Calculated properties

rhombohedral HgCdSTe [R3m], neutral tellurium-site vacancy (VTe), 28-atom cell, from the pure elements by HSE06 hybrid DFT (remark: doubtful: it includes the strain energy of another functional's geometry) => E_form 1.44 eV